* rutile germania (No. 136), germanium-site technetium (TcGe), lowest-energy structure taken separately for each charge: DD-r2SCAN (remark: the supercell may bias an open shell's anisotropy; not checked against measurements) slope of the defect formation energy versus biaxial strain in the (001) plane (tensile positive) for charge state 0 -90 meV/%, strain derivative of the defect formation energy under uniaxial tension along [100], charge state 0 -24 meV/%
* polar orthorhombic (Pca21) ZrO2 with Se on 3.12% of the anion sites, stress-free, Zr32O62Se2 cell, uniform polarization reversal with the polar and spacer layers swapping roles: r2SCAN+rVV10 mean distance moved by the anions relative to the cations 0.636 Å, effective charge of an anion over its travel -1.97 e
* 2H-aluminum nitride, oxygen–lithium complex (ON–LiAl), charge +1, spin 1, about Cs symmetry, nucleus: Al with 4 N at 1.87 to 1.89 Å, 1.89 Å from the atom with the most spin, mean of 2 alike, the lower in isotropic coupling's size of 2 such: r2SCAN on HSE06 geometries ²⁷Al nuclear quadrupole coupling constant (NQCC) 3.26 MHz, Voronoi spin population of the atom -0.003 electrons
* Mo((CH3)3CN)2Cl2(ads) → Mo((CH3)3CN)Cl2(ads) + (CH3)3CN(ads) on the Mo(110) surface precovered with 11.4 H atoms per nm², periodic surface cell of 1.75 square nanometres: rev-vdW-DF2 Mo–N distance in the transition state, breaking bond 3.00 Å, rigid-slab imaginary frequency at the first-order saddle point, given as a positive number 65 cm⁻¹, net QTAIM charge on the adsorbate in the transition state -1.94 e, zero-point energy correction to the forward activation energy -0.01 eV